polar orthorhombic Hf0.5Zr0.5O2 (space group Pca2_1) with 6.25% of the cations replaced by Al and 3.12% of the anions replaced by Cl, no applied stress, one SQS realization with cell contents Hf15Zr15Al2O62Cl2 / r²SCAN+rVV10 / Z*(Al), mean 3.29 e / Z*(Hf), mean 5.24 e / Z*(Zr), mean 5.28 e / Z*(O), mean -2.62 e / Z*(Cl), mean -1.12 e